First-principles data

WTeSe in P-3m1 by HSE06+D3 → formation energy -0.4 eV/atom
BaHf(BO3)2 in R-3c by r2SCAN meta-GGA → formation energy -3.2 eV/atom